LAK on r2SCAN geometries gives an O atom (neighbours Ga at 1.87 Å (which has 3 O), Zn at 1.96 Å (4 O), Zn at 2.08 Å (4 O), In at 2.18 Å (6 O); 2.85 Å from the defect) at an O vacancy (charge +1; the missing O was bonded to 3 Ga; nearest metals Ga at 1.8 Å, Ga at 1.9 Å, Ga at 2.1 Å, Zn at 2.7 Å and Ga at 3.6 Å) in amorphous phase of In-Ga-Zn-O with 1:2:1 cation stoichiometry (remark: not checked against measurements; a learned potential made the glass; this form is never the stable one in HSE06) an A_iso(¹⁷O) of -60.4 MHz, a smallest-magnitude principal value of the ¹⁷O hyperfine tensor of -49.2 MHz, an oxygen-17 principal hyperfine parameter A of intermediate magnitude of -49.3 MHz and a largest-magnitude principal value of the ¹⁷O hyperfine tensor of -82.6 MHz.
r2SCAN+rVV10 gives the reaction O-H* + O-Si(SiCl3)Cl2* → (O)2Si(SiCl3)Cl* + HCl (later ligand exchange; following O-H* + Si2Cl6 → O-Si(SiCl3)Cl2* + HCl; the grafted Si is bonded to one O of the surface; SiCl3 = trichlorosilyl) on amorphous InGaZnO4 with 6.9 OH per nm² (1.16 nm² cell) (remark: one patch of a glass that a learned potential made) a ZPE correction to the barrier of -0.01 eV.
optB88-vdW//r2SCAN+rVV10 predicts that tetrakis(dimethylamido)zirconium adsorbed on SiOCH, modeled as methylated amorphous SiO2 with 2.8 Si-CH3 and 1.4 OH per nm² (1.45 nm² supercell) (remark: not checked against measurements; one patch of a glass that a learned potential made; the slab may have a lower form) has an E_ads of the molecule (negative = bound) of -1.42 eV.
optB88-vdW//r2SCAN+rVV10 gives the reaction Hf(NMe2)4 → Hf(NMe2)3* + NMe2* (Hf(NMe2)4 = tetrakis(dimethylamido)hafnium) at a full inhibitor layer of 3-hexyne (bound by hexyne → C6H9* + ½ H2; 3.4 per nm²), less one molecule per cell, on bare cobalt(0001) (1.47 nm² supercell) (remark: not checked against measurements; from a constrained structure, not a true saddle) a transition-state level, with the zero of energy at the separated reactants of 1.18 eV and an activation barrier from the adsorbed state of 2.22 eV.
RPBE on r2SCAN+rVV10 geometries predicts that the Ru/o-Hf0.5Zr0.5O2/Ru stack in short circuit ((001)-oriented Pca2_1 film, (0001)-oriented metal) (abrupt monodomain MFM stack, ordered alloy of 8 cation layers, hcp Ru strained to the ferroelectric's lattice, P with respect to cubic fluorite) (remark: the same calculation in r2SCAN+rVV10 missed its lab check; the electrode is strained by up to 5.9%; includes any change in the interface's bonding) has an n-type SBH difference between polarization states (away from minus toward the electrode) of -0.20 eV.
HSE06 ΔSCF on r2SCAN+rVV10 geometries predicts that a surface Hf atom (bonded to 6 O, and to N of the adsorbate; 1.0 Å below the adsorbate-free surface's top heavy atom) beside reacted Hf(NMe2)4 (turned into C8H25HfN4 (with H from the slab, on Hf and O)) on monoclinic HfO2(001) hydroxylated to 7.6 bridged OH groups/nm² (adsorbate coverage of 0.95 per nm²) (remark: its lab check passed, but had no case like this; its calibration, in a metal, may not carry over; other products may be lower; less sure for a transition metal in a compound) has a binding energy Eb of the hafnium 4f7/2 level with respect to the vacuum level of the surface without adsorbates (calibrated to one measured line) of 21.47 eV.
r2SCAN-D4//ωB97X-D3(BJ) predicts that the gas-phase ion-pair formation e⁻ + HfCl2(OEt) → HfCl2⁻ + OEt⁺ (rearranged) + e⁻ (remark: not checked against measurements) has a thermodynamic energy threshold E_thr at 0 K of 10.51 eV.
ωB97M-V//ωB97X-D3(BJ) gives the gas-phase ion-pair formation e⁻ + WFCl3 → WFCl2⁺ + Cl⁻ + e⁻ (remark: not checked against measurements; a ground state's spin is unsure) a thermodynamic energy threshold E_thr at 0 K of 8.54 eV.
detailed balance with unit sticking on rev-vdW-DF2 gives H2O adsorbed on Si-terminated hexagonal MoSi2(10-11) (remark: this method missed its lab check on binding energies) a log10(k_des/s⁻¹) at 200 °C of 11.8, a log10(k_des/s⁻¹) at 300 °C of 12.4 and a log10(k_des/s⁻¹) at 400 °C of 12.8.
ωB97X-D3(BJ) predicts that gaseous SiH2Et (name: ethyldihydridosilicon) has a stockholder (Hirshfeld) charge on Si of 0.22 e, a charge from Hirshfeld population analysis on each terminal H bound to the central Si of -0.07 e, a Hirshfeld charge of the ethyl ligand of -0.07 e, an integrated spin density on the Si atom (Hirshfeld partitioning) of 0.81, a Hirshfeld spin on each terminal H bound directly to the central Si of 0.04 and a Hirshfeld spin pop. on Et of 0.10.
rev-vdW-DF2//r2SCAN+rVV10 predicts that the reaction Cl* + H* → HCl(g) (recombinative desorption) at the two atoms of one dimer (Si-Cl and Si-H) on otherwise H-covered Si(001)-2×1, calculated in a cell of four dimers (1.18 nm² surface cell) (remark: not checked against measurements) has an overall reaction energy, products separated of 2.82 eV.
r2SCAN+rVV10//rev-vdW-DF2 predicts that the CO adsorbate on Ir(211) (remark: the same calculation in rev-vdW-DF2 missed its lab check on binding energies) has an adsorption free energy in the harmonic approximation at 200 °C and 10 Pa of -1.56 eV, an adsorption free energy in the harmonic approximation at 300 °C and 10 Pa of -1.34 eV and an adsorption free energy in the harmonic approximation at 400 °C and 10 Pa of -1.11 eV.
transition-state theory on r2SCAN+rVV10 gives the reaction MoCl5 → MoCl4* + Cl* at a full inhibitor layer of butanal (bound by butanal → C4H7O* + ½ H2; 3.8 per nm²), less one molecule per cell, on bare ruthenium(0001) (1.57 nm² periodic slab, gas held at 10 Pa) (remark: not checked against measurements; from a constrained structure, not a true saddle; the inhibitors move aside, over an unknown barrier; with estimated vibrations) an activation energy of the reaction from the adsorbed state, from the local Arrhenius slope at 400 °C of 0.18 eV, a log10(ν / s⁻¹) of the reaction out of the adsorbed state at 400 °C of 13.2, a log10[k(400 °C)/s⁻¹] for the adsorbed precursor state reacting of 11.8, a log10 of the reverse rate constant in s⁻¹ at 400 °C of 11.7 and a log10 of the forward rate per site in s⁻¹ at 400 °C, ignoring the reverse reaction of 4.1.
transition-state theory with Eckart tunneling on PW6B95-D3(BJ)//ωB97X-D3(BJ) gives ligand exchange between TiF4 and SiH3N(CH3)2 to give Ti(N(CH3)2)F3 and SiH3F in the gas phase (remark: not checked against measurements; overstated, as the saddle lies below the reactants) a base-10 logarithm of the limiting high-pressure rate constant k∞ in cm³ molecule⁻¹ s⁻¹ at 100 °C of -15.7, a base-10 logarithm of the limiting high-pressure rate constant k∞ in cm³ molecule⁻¹ s⁻¹ at 200 °C of -15.6, a base-10 logarithm of the limiting high-pressure rate constant k∞ in cm³ molecule⁻¹ s⁻¹ at 300 °C of -15.5 and a base-10 logarithm of the limiting high-pressure rate constant k∞ in cm³ molecule⁻¹ s⁻¹ at 400 °C of -15.4.
r2SCAN+rVV10 on rev-vdW-DF2 geometries predicts that one Cr atom on free-standing monolayer 1H-TaS2 with O in place of one S of the upper face (remark: this method missed its lab check; noisy, as this method makes the sheet falsely magnetic) has a depth of the deepest binding site below the free-atom energy (positive if bound) of 3.36 eV, a transition-state energy for penetration relative to the free atom of -0.17 eV, an energy at the most stable site relative to an adatom on the pristine sheet of -0.29 eV and an energy difference between the penetration transition state and an adatom on the pristine sheet, positive if the transition state is higher of 2.90 eV.
a collision-limit estimate on ωB97M-V//PBE0-D3(BJ) gives the gas-phase reaction AlMeCl2 → AlCl2 + Me (remark: not checked against measurements) a maximum possible log10 k∞ at 200 °C, k∞ in s⁻¹ of -21.6, a maximum possible log10 k∞ at 300 °C, k∞ in s⁻¹ of -14.7 and a maximum possible log10 k∞ at 400 °C, k∞ in s⁻¹ of -9.9.
ωB97M-V/C-PCM//B3LYP-D4 predicts that the aqueous cleavage of the Si-N bond of SiF3-N(SiH3)2 (a cluster model of silicon nitride) by HO2⁻ (keeping its O-O bond) (extra explicit waters: 3, etchant: 1 M, mechanism: associative) (remark: this method missed its lab check; no saddle was found, so a constrained structure stands in for it; in ωB97M-V/SMD it lies below a neighboring minimum, so is no barrier from that side) has a Gibbs energy of activation Δ‡G for TS1 measured from the isolated reactants (formation of the Si-O bond, 25 °C) of 25.3 kJ/mol.
RPBE + dilute-defect thermodynamics predicts that interstitial titanium (Ti_i) in TiSi2 (Cmcm) (one host Si atom pushed out of its lattice position) (remark: not checked against measurements) has an effective defect formation energy in the stoichiometric compound at low temperature of 5.55 eV.
r2SCAN on HSE06 geometries gives a substitutional silicon impurity at the zirconium site (SiZr) in monoclinic ZrO2 (P21/c) (-1 charge state, S = 1/2, symmetry close to C1) an integrated spin density summed over all O sites of 0.33 electrons, an integrated spin density summed over all Si sites of 0.61 electrons and an integrated spin density summed over all Zr sites of 0.06 electrons.
harmonic transition-state theory on rev-vdW-DF2 gives the reaction H2* + F* → HF* + H* on Si-terminated TaSi2(10-12) (remark: this method missed its lab check on barriers; DFT didn't follow the whole path) a log10 of the forward rate constant in site⁻¹ s⁻¹ at 200 °C and unit coverages of -2.0, a log10 of the forward rate constant in site⁻¹ s⁻¹ at 300 °C and unit coverages of -0.1, a log10 of the forward rate constant in site⁻¹ s⁻¹ at 400 °C and unit coverages of 1.2 and a log10(k_rev/s⁻¹) at 300 °C, per site at unit coverages of 8.3.
ωB97M-V/SMD//B3LYP-D4 gives the aqueous cleavage of the Si-N bond of Si(OSi(OH)3)(OH)2-NHSiH3 (a cluster model of nitride with silica on it) by HF2⁻ (1 M etchant, 3 more waters treated explicitly, associative channel, distinct from the lowest-lying path found) (remark: this method missed its lab check; ωB97M-V's Si-N barriers are far below those from measured etch rates) an activation free energy at 25 °C (largest rise from the reactants or any earlier minimum) of 42.8 kJ/mol.
ωB97M-V//ωB97X-D3(BJ) gives dissociative attachment (e + PBr → P + Br⁻, gas phase) (remark: not checked against measurements) a thermodynamic energy threshold E_thr at 0 K of -0.48 eV.
rev-vdW-DF2 predicts that cyclo-CCH(O)CH2CH2CCHCH2CH2 adsorbed on Rh(111) (remark: this method missed its lab check) has a formation energy relative to H2O(g), CH4(g) and H2(g) of 7.11 eV.
hybrid DFT (HSE06) predicts that an interstitial O2 molecule in amorphous In-Ga-Zn oxide (In:Ga:Zn = 2:1:1) (void-edge site that at charge 0 holds end-on triplet O2, distal O not bonded to a metal, proximal O 2.49 Å from Zn, EF at the conduction band bottom, measured against gas-phase O2) (remark: a learned potential made the glass; not checked against measurements, and a related check on crystals missed; without dispersion; one site in one model) has a defect formation energy E^f[X^q] for q = 0 of 1.28 eV and a defect formation energy E^f[X^q] for q = -1 of 0.87 eV.